Au4BaCa2Mg in R-3m by DFT-r2SCAN → resistivity times mean free path along worst axis 21.0 ×10⁻¹⁶ Ω m²
AgAuMg6 in P-6m2 by DFT-r2SCAN → unscreened plasma energy of free electrons 7.00 eV, least unscreened plasma energy over polarisations 6.92 eV, lowest plasmon 10.86 eV, plasmonic quality −ε1/ε2 at 633 nm 1.9, sunlight absorbed by an opaque piece 19 %, daylight through a 10 nm film 28 %
CrO6Pb2Ta in Fm-3m by r2SCAN+U shifted to the HSE06 gap → onset of direct absorption at 10 per μm 4.47 eV, direct absorption at 589 nm 0.00 per μm, efficiency of an ideal solar cell 0.5 μm thick by direct absorption 0.0 %
AlHfTi2 in Cmcm by DFT-r2SCAN → states at the Fermi level per eV per atom of its element (Hf 5d) 0.33, states at the Fermi level per eV per atom of its element (Ti 3d) 0.44, states at the Fermi level per eV per atom of its element (Al 3p) 0.080
Cr7Mn in R-3m by DFT-r2SCAN → formation energy 0.02 eV/atom
AgInF5 in Immm by DFT-r2SCAN → electrons per atom (filled shells, Ag 4d) 9.3, band centre from the valence band top (filled shells, Ag 4d) -2.07 eV, electrons per atom (filled shells, In 5s) 0.4, band centre from the valence band top (filled shells, In 5s) -5.58 eV, electrons per atom (filled shells, In 5p) 0.5, band centre from the valence band top (filled shells, In 5p) -3.66 eV
Fe6RhSi in P4/mmm by DFT-r2SCAN → volume 12.1 Å³/atom
NiCr3O6 in R3 by r2SCAN+U → volume 9.6 Å³/atom
Al4Ga2Zn in R-3m by DFT-r2SCAN → nearest neighbours (Zn–Al) 2.74 Å, nearest neighbours (Al–Al) 2.81 Å, nearest neighbours (Ga–Al) 2.82 Å
Al3GaZr3 in C2/m by DFT-r2SCAN → states at the Fermi level 0.44 per eV per atom
FeRu3Al4 in I4/mmm by DFT-r2SCAN → mean Bader charge (Fe) -0.57 e, mean Bader charge (Ru) -2.43 e, mean Bader charge (Al) 1.96 e
Ti3P-type GeLa3 by DFT-r2SCAN → volume 32.3 Å³/atom